DFT results

rev-vdW-DF2 predicts that Ru(CH2CHCHCH)(PhEt) adsorbed on Ru(10-15) (PhEt: ethylbenzene) has a net QTAIM charge on the adsorbate of -0.64 e, a change in work function due to adsorption of one adsorbate per 1.69 nm² of -1.00 eV and a highest harmonic wavenumber of the adsorbate of 3084 cm^-1.